Computed values

formula & symmetry & case & method & calculated bandgap [eV] \\
\hline
B4PAsSb2 & R3m & -0.5% uniaxial strain along [11-20] & HSE06 & 1.04 \\
Mo$_3$S$_4$SeTe & No. 8 & - & TASK & 1.11 \\